Within MACE-MPA-0 (machine-learned potential), Li3PS3O [No. 8] is found to have a volume of 17.5 Å³ per atom.

Within PBEsol, Pt4CuGa [No. 12] is found to have a volume of 14.2 Å³ per atom.